compound  case  method  remark  result
OH-terminated α-cristobalite SiO2(101) with 4.9 OH nm⁻² as single silanols  reaction O-W(NtBu)2(NMe2)* + H → O-W(NtBu)2* + HNMe2 (ligand's removal by a hydrogen atom; following O-H* + W(NtBu)2(NMe2)2 → O-W(NtBu)2(NMe2)* + HNMe2; the grafted W is bonded to one O of the surface), 1.63 nm² cell  r2SCAN+rVV10  not checked against measurements  TS energy relative to isolated reactants -0.47 eV; reverse barrier from the adsorbed products 1.27 eV; overall barrier Eb (biggest climb from any state to a downstream state, up to and including desorption) 1.49 eV
non-crystalline SiOCN with 11 atom % H (represented by Si40O40N18C10H14)  reaction Si-C + HBr → Si-Br + H-C of one molecule with one Si-C bond, at one 1.84 Å bond picked as typical, with the attacked Si bonded to 1 O and 3 C, and the leaving C to 2 H and 2 Si at angles of 105°, 109° and 114° to the bond  PBE0-D3(BJ) on r2SCAN+rVV10 geometries  barely checked against measurements; the glass is a bond-switching model; probably about 0.2 eV too low, to judge by coupled cluster on molecules; the highest of 2 saddles; a higher saddle may lie on the way  energy of the activated complex relative to the free gas and the bare glass 2.49 eV; E_act with respect to the molecule's most favorable state next to the bond 3.13 eV